crystal	system	method	remark	activation barrier from the adsorbed reactant [eV]	energy of the transition state relative to the gas-phase reactant [eV]
elementary step CH₃CH₂OH* + * → CH₃CH₂O* + H* on Ru(0001)	-	RPBE//rev-vdW-DF2	-	0.85	0.83
the reaction Mo((CH3)3CN)2(N(CH3)2)2* → Mo((CH3)3CN)2(N(CH3)2)* + N(CH3)2* on Mo(110) precovered with 24.0 B per nm²	1.75 nm² cell	optB88-vdW//rev-vdW-DF2	the same calculation in rev-vdW-DF2 missed its lab check on clean surfaces' barriers; the search may have missed a lower arrangement of the layer	0.40	-3.70